With ωB97X-D3(BJ), we obtain for gaseous Y(allyl)3 (name: tris(allyl)yttrium) an Y Hirshfeld charge of 0.56 e and a Hirshfeld charge on each allyl ligand of -0.19 e.